Calculated properties

hexagonal Mg₃Y₃Rh₂Zn (101̄0) (space group P6̄2m), 12.8-Å-thick slab | r2SCAN+D3(BJ) | WF: 3.11 eV